Calculated properties

With HSE, we obtain for La on Zr's site in monoclinic ZrO2 (space group P21/c) (charge +1, spin 1, about C1 symmetry, nucleus: Zr with 7 O at 2.03 to 2.45 Å, 2.06 Å from the atom with the most spin) (remark: a lower, rearranged state exists; the isotropic part lacks core polarization) a Zr-91 spin-dipolar hyperfine constant A_dip (A∥ = A_iso + 2A_dip) of 0.44 MHz.